Relaxed structures from a DFT study of CH3C(CH2)CH2 adsorbed on Al/Cu-terminated θ-CuAl2(101)

They can include metastable forms and reference structures, such as a clean host or a free molecule. Learned potentials proposed many of the starting structures, and made any amorphous part.

A slab (Al48C4Cu24H7), relaxed in rev-vdW-DF2 with the first 30 atoms held:
83
Lattice="12.0884 0 0 -3.0221 11.6434 0 0 0 22.5" pbc="T T F"
Al 3.979 2.763 6
Al 10.023 2.763 6
Al 0.957 6.644 6
Al 7.001 6.644 6
Al -2.065 10.525 6
Al 3.979 10.525 6
Cu 0 1.254 6.348
Cu 6.044 1.254 6.348
Cu 3.022 5.135 6.348
Cu 9.066 5.135 6.348
Cu 0 9.016 6.348
Cu 6.044 9.016 6.348
Al 0.957 3.626 6.696
Al 7.001 3.626 6.696
Al 3.979 7.507 6.696
Al 10.023 7.507 6.696
Al 0.957 11.388 6.696
Al 7.001 11.388 6.696
Al 2.065 1.235 7.896
Al 8.11 1.235 7.896
Al -0.957 5.116 7.896
Al 5.088 5.116 7.896
Al 2.065 8.997 7.896
Al 8.11 8.997 7.896
Cu 3.022 3.607 8.244
Cu 9.066 3.607 8.244
Cu 0 7.488 8.244
Cu 6.044 7.488 8.244
Cu 3.022 11.369 8.244
Cu 9.066 11.369 8.244
Al 5.071 2.081 8.59
Al 11.117 2.089 8.59
Al 2.061 5.962 8.584
Al 8.118 5.982 8.598
Al -1.004 9.834 8.593
Al 5.079 9.834 8.611
Al 7.003 3.582 9.746
Al 0.964 11.324 9.743
Al 6.983 11.352 9.715
Al 0.985 3.553 9.757
Al 3.997 7.441 9.765
Al 10.05 7.451 9.823
Cu 3.014 2.039 10.139
Cu 9.033 2.064 10.108
Cu 0.011 5.898 10.124
Cu 6.041 5.936 10.144
Cu 3.016 9.805 10.143
Cu 9.038 9.804 10.241
Al 0.965 0.507 10.496
Al 6.963 0.533 10.48
Al 10.068 4.345 10.45
Al 3.985 4.381 10.501
Al 1.008 8.219 10.505
Al 7.057 8.263 10.589
Al -0.914 9.789 11.53
Al 8.102 5.828 11.591
Al 5.095 9.816 11.627
Al 5.03 2.016 11.673
Al 11.043 2.011 11.66
Al 2.024 5.873 11.656
Cu 3.068 0.429 12.032
Cu 8.991 0.487 11.963
Cu 0.064 4.247 12.026
Cu 6.061 4.32 12.029
Cu 3.073 8.202 12.037
Cu 9.197 8.136 12.172
Al 7.701 2.555 12.34
Al -1.33 6.234 12.302
Al 4.672 6.38 12.339
Al 1.709 10.304 12.336
Al 7.978 10.809 12.267
Al 1.697 2.492 12.359
H 6.266 8.864 14.237
C 8.416 10.567 14.232
C 9.556 8.354 14.386
H -1.552 8.838 14.411
H -2.689 11.037 14.388
C 8.409 9.121 14.47
H 9.525 7.322 14.737
H 7.132 7.391 14.771
C 7.102 8.487 14.85
H 7.633 11.105 14.784
H 6.868 8.754 15.895

A slab (Al48C4Cu24H7), relaxed in rev-vdW-DF2 with the first 30 atoms held:
83
Lattice="12.0884 0 0 -3.0221 11.6434 0 0 0 22.5" pbc="T T F"
Al 3.979 2.763 6
Al 10.023 2.763 6
Al 0.957 6.644 6
Al 7.001 6.644 6
Al -2.065 10.525 6
Al 3.979 10.525 6
Cu 0 1.254 6.348
Cu 6.044 1.254 6.348
Cu 3.022 5.135 6.348
Cu 9.066 5.135 6.348
Cu 0 9.016 6.348
Cu 6.044 9.016 6.348
Al 0.957 3.626 6.696
Al 7.001 3.626 6.696
Al 3.979 7.507 6.696
Al 10.023 7.507 6.696
Al 0.957 11.388 6.696
Al 7.001 11.388 6.696
Al 2.065 1.235 7.896
Al 8.11 1.235 7.896
Al -0.957 5.116 7.896
Al 5.088 5.116 7.896
Al 2.065 8.997 7.896
Al 8.11 8.997 7.896
Cu 3.022 3.607 8.244
Cu 9.066 3.607 8.244
Cu 0 7.488 8.244
Cu 6.044 7.488 8.244
Cu 3.022 11.369 8.244
Cu 9.066 11.369 8.244
Al 5.085 2.083 8.588
Al 11.13 2.097 8.589
Al 2.018 5.952 8.604
Al 8.099 5.953 8.615
Al -0.971 9.847 8.597
Al 5.07 9.841 8.592
Al 3.987 7.444 9.747
Al 10.004 7.459 9.742
Al 7.003 11.342 9.748
Al 0.966 3.572 9.815
Al 7.017 3.566 9.767
Al 0.984 11.322 9.754
Cu 3.03 2.028 10.127
Cu 9.056 2.054 10.143
Cu 6.038 5.928 10.148
Cu 3.017 9.804 10.144
Cu 9.038 9.829 10.11
Cu -0.037 5.933 10.24
Al 1.007 0.488 10.463
Al 7.007 0.503 10.509
Al 4.029 4.347 10.501
Al 0.982 8.284 10.478
Al 6.983 8.288 10.49
Al 10.05 4.401 10.556
Al 11.128 1.95 11.565
Al 2.081 5.879 11.566
Al 5.052 2.002 11.66
Al 8.126 5.934 11.654
Al -1.042 9.81 11.658
Al 5.038 9.775 11.671
Cu 3.086 0.393 12.028
Cu 9.091 0.443 12.03
Cu 6.091 4.326 12.041
Cu 3.059 8.188 12.035
Cu 9.028 8.245 11.975
Cu 0.048 4.25 12.148
Al 1.736 2.447 12.321
Al 7.717 2.526 12.342
Al 4.732 6.433 12.335
Al -0.921 7.081 12.301
Al 7.708 10.312 12.343
Al 1.71 10.278 12.361
H 10.209 4.396 13.981
C -0.813 4.275 14.2
C -0.544 6.756 14.257
C -0.037 5.384 14.471
H -0.506 3.296 14.571
H 2.055 5.927 14.632
H 0.141 7.53 14.631
H -1.535 6.903 14.714
H 1.711 4.213 15.027
C 1.324 5.24 15.088
H 1.25 5.527 16.152

A slab (Al48C4Cu24H7), relaxed in rev-vdW-DF2 with the first 30 atoms held:
83
Lattice="12.0884 0 0 -3.0221 11.6434 0 0 0 22.5" pbc="T T F"
Al 3.979 2.763 6
Al 10.023 2.763 6
Al 0.957 6.644 6
Al 7.001 6.644 6
Al -2.065 10.525 6
Al 3.979 10.525 6
Cu 0 1.254 6.348
Cu 6.044 1.254 6.348
Cu 3.022 5.135 6.348
Cu 9.066 5.135 6.348
Cu 0 9.016 6.348
Cu 6.044 9.016 6.348
Al 0.957 3.626 6.696
Al 7.001 3.626 6.696
Al 3.979 7.507 6.696
Al 10.023 7.507 6.696
Al 0.957 11.388 6.696
Al 7.001 11.388 6.696
Al 2.065 1.235 7.896
Al 8.11 1.235 7.896
Al -0.957 5.116 7.896
Al 5.088 5.116 7.896
Al 2.065 8.997 7.896
Al 8.11 8.997 7.896
Cu 3.022 3.607 8.244
Cu 9.066 3.607 8.244
Cu 0 7.488 8.244
Cu 6.044 7.488 8.244
Cu 3.022 11.369 8.244
Cu 9.066 11.369 8.244
Al 5.065 2.087 8.586
Al 11.12 2.099 8.58
Al 2.04 5.946 8.602
Al 8.08 5.953 8.579
Al -0.999 9.841 8.599
Al 5.073 9.85 8.591
Al 7.018 3.565 9.732
Al 3.958 7.446 9.742
Al 10.049 7.428 9.709
Al 0.955 11.331 9.748
Al 7.009 11.367 9.734
Al 0.975 3.564 9.766
Cu 3.013 2.046 10.142
Cu 9.054 2.043 10.143
Cu 2.98 9.814 10.121
Cu -0.001 5.919 10.154
Cu 6.013 5.947 10.191
Cu 9.022 9.83 10.216
Al 7.044 8.252 10.442
Al 0.96 0.508 10.517
Al 6.985 0.535 10.485
Al 10.099 4.327 10.489
Al 0.977 8.24 10.511
Al 3.979 4.414 10.551
Al 8.131 5.822 11.564
Al -0.977 9.759 11.617
Al 4.985 9.802 11.563
Al 5.034 2.016 11.66
Al 11.084 1.973 11.686
Al 2.084 5.909 11.697
Cu 9.151 8.119 11.944
Cu 3.057 0.425 12.031
Cu 9.081 0.418 12.007
Cu 0.059 4.3 12.046
Cu 6.095 4.304 11.983
Cu 3.056 8.19 12.011
Al 1.688 2.515 12.343
Al 7.722 2.515 12.347
Al -1.311 6.372 12.345
Al 1.668 10.265 12.342
Al 5.207 7.016 12.393
Al 7.556 10.161 12.402
H 6.99 6.609 14.329
C 6.111 7.263 14.345
H 8.501 8.611 14.399
C 7.622 9.268 14.386
C 6.361 8.644 14.603
H 4.259 9.154 14.677
H 5.276 6.84 14.921
H 7.781 10.206 14.936
H 5.368 10.553 14.869
C 5.225 9.486 15.095
H 5.157 9.377 16.192

A slab (Al48C4Cu24H7), relaxed in rev-vdW-DF2 with the first 30 atoms held:
83
Lattice="12.0884 0 0 -3.0221 11.6434 0 0 0 22.5" pbc="T T F"
Al 3.979 2.763 6
Al 10.023 2.763 6
Al 0.957 6.644 6
Al 7.001 6.644 6
Al -2.065 10.525 6
Al 3.979 10.525 6
Cu 0 1.254 6.348
Cu 6.044 1.254 6.348
Cu 3.022 5.135 6.348
Cu 9.066 5.135 6.348
Cu 0 9.016 6.348
Cu 6.044 9.016 6.348
Al 0.957 3.626 6.696
Al 7.001 3.626 6.696
Al 3.979 7.507 6.696
Al 10.023 7.507 6.696
Al 0.957 11.388 6.696
Al 7.001 11.388 6.696
Al 2.065 1.235 7.896
Al 8.11 1.235 7.896
Al -0.957 5.116 7.896
Al 5.088 5.116 7.896
Al 2.065 8.997 7.896
Al 8.11 8.997 7.896
Cu 3.022 3.607 8.244
Cu 9.066 3.607 8.244
Cu 0 7.488 8.244
Cu 6.044 7.488 8.244
Cu 3.022 11.369 8.244
Cu 9.066 11.369 8.244
Al 5.086 2.086 8.628
Al 11.084 2.072 8.602
Al 2.047 5.958 8.581
Al 8.098 5.971 8.585
Al -0.985 9.845 8.587
Al 5.05 9.831 8.571
Al 0.953 3.562 9.731
Al 3.974 7.449 9.741
Al 10.034 7.457 9.738
Al 7.018 11.307 9.684
Al 7.032 3.601 9.75
Al 0.95 11.325 9.757
Cu 2.975 2.031 10.136
Cu -0.016 5.923 10.121
Cu 6.017 5.933 10.118
Cu 2.981 9.794 10.143
Cu 9.051 9.81 10.145
Cu 9.072 2.052 10.265
Al 6.962 0.481 10.498
Al 3.967 4.396 10.475
Al 7.031 8.225 10.472
Al 0.937 8.258 10.502
Al 0.813 0.557 10.605
Al 10.055 4.332 10.554
Al 2.024 5.889 11.643
Al 8.059 5.856 11.631
Al 5.018 9.643 11.614
Al -1.022 9.768 11.632
Al 4.99 2.032 11.671
Cu 9.054 0.253 11.881
Cu 3.007 0.43 12.024
Cu 0.058 4.347 12.011
Cu 6.016 4.342 11.982
Cu 3.002 8.177 12.032
Cu 9.089 8.156 12.018
Al 11.003 2.052 12.061
Al 7.629 2.536 12.316
Al 1.711 2.587 12.308
Al -1.318 6.433 12.295
Al 4.7 6.437 12.332
Al 7.676 10.173 12.321
Al 1.623 10.271 12.339
C 10.617 1.938 14.333
C 8.131 2.149 14.313
H 10.553 0.847 14.36
H 8.037 1.057 14.401
C 9.452 2.672 14.561
H 8.766 4.728 14.58
H -0.529 2.361 14.69
H 7.328 2.672 14.85
H 10.541 4.53 14.776
C 9.559 4.096 15.012
H 9.432 4.128 16.108

A slab (Al48C4Cu24H7), relaxed in rev-vdW-DF2 with the first 30 atoms held:
83
Lattice="12.0884 0 0 -3.0221 11.6434 0 0 0 22.5" pbc="T T F"
Al 3.979 2.763 6
Al 10.023 2.763 6
Al 0.957 6.644 6
Al 7.001 6.644 6
Al -2.065 10.525 6
Al 3.979 10.525 6
Cu 0 1.254 6.348
Cu 6.044 1.254 6.348
Cu 3.022 5.135 6.348
Cu 9.066 5.135 6.348
Cu 0 9.016 6.348
Cu 6.044 9.016 6.348
Al 0.957 3.626 6.696
Al 7.001 3.626 6.696
Al 3.979 7.507 6.696
Al 10.023 7.507 6.696
Al 0.957 11.388 6.696
Al 7.001 11.388 6.696
Al 2.065 1.235 7.896
Al 8.11 1.235 7.896
Al -0.957 5.116 7.896
Al 5.088 5.116 7.896
Al 2.065 8.997 7.896
Al 8.11 8.997 7.896
Cu 3.022 3.607 8.244
Cu 9.066 3.607 8.244
Cu 0 7.488 8.244
Cu 6.044 7.488 8.244
Cu 3.022 11.369 8.244
Cu 9.066 11.369 8.244
Al 5.063 2.078 8.591
Al 11.101 2.072 8.58
Al 2.028 5.958 8.595
Al 8.112 5.966 8.63
Al 5.064 9.837 8.59
Al -0.967 9.852 8.588
Al 0.972 3.545 9.707
Al 10.042 7.489 9.74
Al 6.998 11.331 9.746
Al 7.007 3.56 9.761
Al 3.987 7.439 9.755
Al 0.973 11.329 9.762
Cu 3.006 2.035 10.149
Cu 9.04 2.039 10.146
Cu 2.999 9.795 10.145
Cu 9.039 9.824 10.121
Cu -0.038 5.929 10.188
Cu 6.036 5.92 10.152
Al 0.976 0.488 10.491
Al 6.991 0.486 10.503
Al 4.003 4.356 10.501
Al 10.003 4.375 10.527
Al 0.948 8.249 10.519
Al 6.983 8.275 10.484
Al 11.083 1.947 11.622
Al 2.047 5.864 11.597
Al 5.031 1.984 11.657
Al 8.04 5.897 11.734
Al -1.028 9.749 11.653
Al 5.028 9.758 11.656
Cu 0.058 4.221 11.945
Cu 3.045 0.399 12.033
Cu 9.067 0.421 12.031
Cu 6.058 4.299 12.038
Cu 3.042 8.177 12.033
Cu 9.029 8.221 11.97
Al 7.673 2.487 12.338
Al 4.692 6.398 12.344
Al -1.364 6.484 12.303
Al 1.656 10.257 12.344
Al 7.7 10.301 12.332
Al 1.673 2.461 12.359
C -0.982 6.004 14.249
H -0.462 5.034 14.31
H 9.393 3.909 14.594
H -0.305 6.784 14.632
H 9.277 8.059 14.7
C 9.785 5.978 14.932
C 9.029 4.861 14.99
H 8.05 4.858 15.471
C 9.303 7.284 15.491
H 8.295 7.201 15.921
H 9.994 7.654 16.267
